Calculations on gaseous C6F6 (name: hexafluorobenzene) with G0W0@ωB97X-D3(BJ)//ωB97X-D3(BJ) (remark: not checked against measurements) yield a vertical ionization energy from occupied level 16 (counted from the HOMO, degenerate levels as one) of 39.2 eV.